Calculated properties

| Compound | Symmetry | Case | Method | Remark | Result |
|---|---|---|---|---|---|
| VGaO₂ | C2/m | - | r²SCAN+U | - | ΔE_f -1.9 eV atom⁻¹ |
| Sr2Sc2O5 | Pbam | - | r²SCAN | - | CB to CB+1 separation ΔE at the CBM k-point 0.63 eV; minimum splitting between the top two valence bands near the VBM 0.00 eV; smallest principal effective mass of holes 1.56 m_0; highest hole effective mass in any crystal direction 13.24 m_0; energy separation between the VBM and the opposite-spin valence band edge 0.00 eV; splitting between the top two valence bands at the VBM 0.04 eV |
| potassium gadolinium double molybdate | P-1 | - | r²SCAN | - | B_0 52 GPa |
| TaTiN | P3m1 | species: O2 | r²SCAN | - | energy liberated on incorporation of O₂ 9.56 eV per molecule; relative mass taken up as O₂ in the first step 2.6 % |
| La5Ge3 | P63/mcm | (0001) surface | GGA-PBEsol | - | surface energy per unit area 0.8 J/m2 |
| NiCs₂O₂ | I4/mmm | gap: HSE06, wavelength: 589, thickness: 500 | r²SCAN+U with independent particles and HSE06's gap, where absorption reaches 1 per μm | by direct transitions alone, 0.03 eV above the indirect gap | photon energy at α = 1 × 10⁴ cm⁻¹ 4.23 eV |
| Mn4Ta2O9 | P-3c1 | - | r²SCAN+U, without spin-orbit coupling, at 300 K | - | DOS effective mass of electrons m_de 1.10 m_0; DOS effective mass m_d* for holes 9.47 m_0 |
| Hf₃Se (130) | Cmcm | - | r²SCAN | - | surface energy per unit area 1.5 J/m2 |
| delafossite silver indium oxide | R-3m | - | HSE | or more | min[E_CB2(k) − E_CB1(k)] for k near the CBM (HSE06) 3 eV |
| Cs₅P₂I | I4/mcm | - | r²SCAN+rVV10 | - | B_0 13 GPa |
| Zn₂SrO₃ | Cmc2₁ | - | r²SCAN+rVV10 | - | ΔE_f -2.1 eV atom⁻¹ |
| Zn₃Se₂S | Cmc2₁ | - | NEVPT2 | - | position of the ⁴A_2(⁴F) → ⁴T_1(⁴F) band of Co²⁺ 0.819 eV; Co²⁺ ⁴A_2 → ⁴T_1(P) transition energy 2.35 eV |